Simulation summary

Within r2SCAN + Kubo-Greenwood on PBEsol geometries, vacancies created by randomly removing Si atoms in Ni2Si (dinickel silicide) (space group Pnma) (3.1 per 100 lattice sites, or 9% of the Si sites, atoms at rest, averaged over directions) (remark: not checked against measurements; the extrapolation to zero broadening is over 20% unsure) is found to have a residual resistivity ρ0 of 61.4 μΩ·cm and a residual resistivity per unit defect concentration of 20 μΩ cm per % of sites. Within B2GP-PLYP-D3(BJ)//ωB97X-D3(BJ), the gas-phase dissociative electron attachment e⁻ + Ti(C5Me5)(OMe)3 → Ti(C5Me5)(OMe)2 + OCH3⁻ (remark: not checked against measurements) is found to have a reaction threshold energy from thermochemistry at 0 K of 2.40 eV. Within DD-PBE0 on HSE06 geometries, V_Hf in hafnon (hafnium(IV) silicate) (charge -1, spin 1/2, about C1 symmetry, nucleus: Hf with 8 O at 2.10 to 2.26 Å, 4.55 Å from the atom with the most spin) (remark: this charge is never the stable one; the isotropic part lacks core polarization) is found to have an isotropic component of the ¹⁷⁷Hf hyperfine tensor of -1.17 MHz and a ¹⁷⁷Hf dipolar HFC A_dip (A∥ = A_iso + 2A_dip) of 0.05 MHz. Within scalar-relativistic PBE0, a pair of neutral H and Sc atoms in vacuum (lowest electronic state found, classical scattering by the repulsive part of the potential, by centre-of-mass energy) (remark: not checked against measurements) is found to have a momentum transfer cross-section σmt at a collision energy of 100 eV of 0.809 Å², a momentum transfer cross-section σmt at a collision energy of 300 eV of 0.354 Å², a momentum transfer cross-section σmt at a collision energy of 1000 eV of 0.106 Å² and a momentum transfer cross-section σmt at a collision energy of 3000 eV of 0.0281 Å². Within harmonic transition-state theory on RPBE//rev-vdW-DF2, the elementary step CH2CCCHCHCHCO* + * → CH2CCCHCHCH* + CO* on Rh(211) is found to have a log10 of the forward rate constant in s⁻¹ at 200 °C of 7.3, a log10 of the forward rate constant in s⁻¹ at 300 °C of 8.4, a log10 of the forward rate constant in s⁻¹ at 400 °C of 9.2 and a log10 of the site-normalized backward rate constant in s⁻¹ at unit coverages, 300 °C of 0.3. Within transition-state theory on rev-vdW-DF2//r2SCAN+rVV10, the reaction O-H* + SiHCl3 → O-SiHCl2* + HCl on a-Al2O3 (7.2 OH/nm²) (1.11 nm² cell, gas at 10 Pa) (remark: this method missed its lab check on sticking probabilities; one patch of a glass that a learned potential made; other bonds change too; the slab has a lower form) is found to have a log10(k_rev/s⁻¹) at 250 °C of 5.5 and a log10 of the probability of reaction per gas-surface collision at 250 °C of -0.1. the gas-phase dissociative electron attachment e⁻ + Zn(CH2tBu)Cl → Zn(CH2tBu) + Cl⁻ was studied in PBE0-D3(BJ)//ωB97X-D3(BJ) (remark: not checked against measurements), where its reaction threshold energy from thermochemistry at 0 K equals 1.09 eV. Within r2SCAN+rVV10, an unsupported (001) nanosheet comprising 6 cationic layers of antipolar Pbca-ZrO2 (indexed on a 10.1 × 5.3 × 5.1 Å cell, with 5 H2O taken up on each face per 53 Å² cell) (remark: not checked against measurements; some molecules are loosely bound and turn easily; sensitive to the arrangement of H; the k-mesh can miss a band edge) is found to have a bulk-referenced EA on the higher-vacuum-level side of the slab of 2.24 eV and a bulk-based EA of the surface with the lower E_vac of 1.20 eV. Within r2SCAN+rVV10, H2 adsorbed on N-MoO2Br* on amorphous Si3N4 (4.3 NH2 nm⁻², 4.3 NH nm⁻²) formed from MoO2Br2 and N-H* by HBr elimination (1.16 nm² cell) (remark: not checked against measurements; one patch of a glass that a learned potential made; the precursor's own reaction is doubtful; the slab has a lower form) is found to have a molecular ΔE_ads (negative for binding) of -0.10 eV. the gas-phase ion-pair formation e⁻ + InCl2(OH) → InCl(OH)⁺ + Cl⁻ + e⁻ was studied in CCSD(T)//ωB97X-D3(BJ) (remark: not checked against measurements), where its reaction threshold energy from thermochemistry at 0 K equals 8.13 eV. Within r2SCAN, AlN (space group P63mc) (wurtzite structure, under a constant hydrostatic tension of 2 GPa, in tension along [2-1-10], other stresses relaxed, stress and strain counted from the hydrostatic state) is found to have an ε_trans (⊥ load, ⊥ [0001]) at ε_axial = +1% of -0.3 %, an ε_trans (⊥ load, ⊥ [0001]) at ε_axial = +2.5% of -0.7 %, an ε_trans (⊥ load, ⊥ [0001]) at ε_axial = +5% of -1.5 %, an ε_trans (⊥ load, ⊥ [0001]) at ε_axial = +7.5% of -2.3 %, an ε_trans (⊥ load, ⊥ [0001]) at ε_axial = +10% of -3.1 % and an ε_trans (⊥ load, ⊥ [0001]) at ε_axial = +12.5% of -4.0 %. A C atom (in C6H10; bonded to 2 C, and to Si of the surface; one of 2 alike) of reacted 3-hexyne (inserted into a surface Si-Si bond) on silicon (100) surface in the 2×1 reconstruction with one hydrogen atom bonded to each dimer atom (coverage 0.85 per nm²) was studied in r2SCAN ΔSCF on r2SCAN+rVV10 geometries (remark: not checked against measurements; other products may be lower), where its core-level C 1s binding-energy shift (relative to C bonded to 2 C in gaseous hexyne) equals -1.37 eV, its initial-state part of the C 1s shift (relative to C bonded to 2 C in gaseous hexyne) equals 1.18 eV and its final-state (screening) part of the C 1s shift (relative to C bonded to 2 C in gaseous hexyne) equals -2.55 eV. The band of the O-H stretch of hydrogen-bonded OH bonded to two Hf (2 modes per cell) at the reacting site before the step O-H* + HfCl4 → O-HfCl3* + HCl on (-111) facet of monoclinic HfO2 hydroxylated to 2.3 terminal and 2.3 bridging OH sites per nm² (1.3 nm² cell) was studied in PBEsol (remark: not checked against measurements; rough, from few k-points), where its in-plane infrared intensity Ix + Iy per cell equals 5100 km/mol. Within r2SCAN, LuB4 (space group P4/mbm) (r2SCAN structure) is found to have a ⟨vF⟩ of 7.51 ×10⁵ m/s. Within ωB97M-V//ωB97X-D3(BJ), gaseous NbF5(PH3) (name: pentafluoro(phosphine)niobium) (remark: not checked against measurements) is found to have a vertical ionisation energy (VIE) of 11.83 eV, a vertical EA of 0.86 eV, an adiabatic electron affinity EA_ad of 1.73 eV and an anion VDE of 2.40 eV. Within harmonic transition-state theory on r2SCAN+rVV10//rev-vdW-DF2, the reaction Me-amd* → CH3NC(CH3)NCH2* + H* on Ru(0001) (Me-amd: N,N'-dimethylacetamidinate) (remark: the same calculation in rev-vdW-DF2 missed its lab check on barriers) is found to have a log10 of the forward rate constant in s⁻¹ at 200 °C of 9.6, a log10 of the forward rate constant in s⁻¹ at 300 °C of 10.3, a log10 of the forward rate constant in s⁻¹ at 400 °C of 10.8 and a log10 of the site-normalized backward rate constant in s⁻¹ at unit coverages, 300 °C of 5.5. Within HISS, a Si vacancy near the interface of SiO2 on Si(111) (0.9 Å into the Si from interface 1, at a site bonded to 1 O + 3 Si, Fermi level at the VBM of Si, against Si) (remark: one site in one model; includes a wider rearrangement of the stack; the carrier is trapped on other atoms nearby; a lower state of another sort isn't counted; not checked against measurements) is found to have a defect formation energy E_f for q = -2 of 6.75 eV. TiPt8 (space group I4/mmm) ((001) top surface, current in that plane and perpendicular to [100], single crystal with fully diffuse surfaces) was studied in r2SCAN + a Boltzmann size-effect model (remark: not checked against measurements; its bulk resistivity comes from a calculation that missed its lab check), where its thin-film resistivity at 295 K and 5 nm thickness equals 21.4 μΩ·cm, its thin-film resistivity at 295 K and 10 nm thickness equals 17.3 μΩ·cm and its thin-film resistivity at 295 K and 20 nm thickness equals 15.0 μΩ·cm. Within transition-state theory on PBE0-D3(BJ), the gas-phase reaction BH2(NHMe) → BH + MeNH2 (remark: not checked against measurements; the saddle lies below the separated products) is found to have a log10(k∞/s⁻¹) at 200 °C of -40.5, a log10(k∞/s⁻¹) at 300 °C of -30.4 and a log10(k∞/s⁻¹) at 400 °C of -23.2. Within RPBE//rev-vdW-DF2, the reaction TiCpCl2* → TiCl2* + (Cp)* on Al-terminated γ-TiAl(110) (remark: may include the slab's own magnetism) is found to have an activation energy from the adsorbed reactant of 1.37 eV. one Ti atom on free-standing pristine monolayer 1T-PtSe2 was studied in HSE06+rVV10 on r2SCAN+rVV10 geometries (remark: the same calculation in r2SCAN+rVV10 missed its lab check; may not be converged), where its transition-state energy relative to the isolated atom, for passage through the sheet equals -3.54 eV. Within r2SCAN ΔSCF, an O atom (neighbours In at 2.08 Å (which has 4 O), In at 2.10 Å (6 O), In at 2.12 Å (6 O); 3.67 Å from the defect) at interstitial H (charge -1; as H on metal; nearest metals In at 1.8 Å, Zn at 1.8 Å, In at 3.0 Å, Zn at 3.1 Å and Zn at 3.2 Å) in non-crystalline In–Ga–Zn oxide with [In]:[Ga]:[Zn] = 2:1:2 (remark: not checked against measurements; a learned potential made the glass; usually not the lowest form at this charge; without the cell's charged background, about 0.2 eV higher per unit of positive charge) is found to have an O 1s core-level shift (CLS) from the mean O binding energy in the pristine film of -0.57 eV. Within LDA, wurtzite-type Al0.75Sc0.25N substituted with zinc on 6.25% of the cation sites and compensating nitrogen vacancies on 2.08% of the nitrogen sites (stress-free, one quasi-random Al33Sc12Zn3N47 cell, single domain) (remark: the same calculation in r2SCAN+rVV10 missed its lab check) is found to have a piezoelectric strain constant d33 of 17.3 pm/V, a piezoelectric strain constant d31 of -6.4 pm/V, a piezoelectric strain constant d15 of -3.6 pm/V and a clamped-film piezoelectric coefficient d33,f along c of 10.04 pm/V. OsO4 adsorbed on silanol-terminated α-cristobalite SiO2(101), 4.9 single (non-geminal) silanols per nm² (coverage 0.61 per nm², intact) was studied in HSE06-D3//r2SCAN+rVV10 (remark: the same calculation in r2SCAN+rVV10 missed its lab check), where its adsorption energy (negative if bound) equals -0.48 eV.